Calculated properties

ordered W₀.₅Mo₀.₅ (Cmme), +3% biaxial strain in the (100) plane, other dimensions held; DFT (r2SCAN); density of states within about 0.2 eV of the Fermi level: 0.493 states/eV per atom; mean Fermi velocity: 7.261 10⁵ m/s; mean in-plane stress, positive in tension: 18.18 GPa
Mo₂Ru (Fm3̄m); SevenNet-l3i5 (machine-learned potential); formation energy: 0.74 eV per atom
B1 AgCl, +0.8% uniaxial strain along [001]; DFT (PBE); lowest optical phonon at the zone centre (negative if imaginary): 82.34 cm⁻¹; mean electronic relative permittivity: 4.941; long-wavelength refractive index (mean over directions): 2.223; birefringence (extraordinary less ordinary index): -0.018; vs experimental value: unstrained AgCl (NaCl type, Fm-3m): electronic permittivity = 4 (infrared reflectivity oscillator fit); unstrained AgCl (chlorargyrite, Fm-3m): refractive index = 2.096 (at 486 nm)
WMoO6 (Imma), at 4.5 GPa; DFT (r2SCAN); change in volume: -2.989 %